Computed values

Task: estimate the HSE06 result for D019 Ti3Sn (P6_3/mmc).
Answer: minimum optical phonon frequency ω_min at the Γ point (imaginary modes negative) 97.75 cm-1

Q: What does r2SCAN+D3(BJ)-ATM give for BaZrS3 (R-3c)?
A: The CBM effective mass is 0.34 m_e.